DFT results

Ni2AsSe2, sheet, two layers, turned 180°, Se over Se / DFT-LDA / density of states within about 0.2 eV of the Fermi level: 0.550 states/eV per atom
NiTe, sheet / N12-SX / density of states within about 0.2 eV of the Fermi level: 0.594 states/eV per atom
Mn₂SSe₂, 2D slab, parallel bilayer, Se-on-S stacking / r²SCAN / density of states within about 0.2 eV of the Fermi level: 0.254 states/eV per atom / spin polarisation near the Fermi level: 99.98 % / largest spin moment on one atom: 4.021 μB
Co₂AsTe₂, 2D slab, bilayer, one layer rotated by 180°, Te directly above Te / HISS+SOC / density of states within about 0.2 eV of the Fermi level: 0.149 states/eV per atom